{"compound": "MgBa₃Si₂O₈", "space_group": "P3̄", "method": "r2SCAN shifted to the HSE06 gap", "ordinary refractive index at 589 nm": 1.79, "refractive index for 589 nm light polarised parallel to the c-axis": 1.81}
{"compound": "ZnAgF₄", "space_group": "P2₁/c", "method": "r2SCAN shifted to the HSE06 gap", "RI (λ = 589 nm, ⊥ ab plane)": 1.72, "index of refraction for a-polarized light (589 nm)": 1.97, "n (E ∥ b, λ = 589 nm)": 1.98}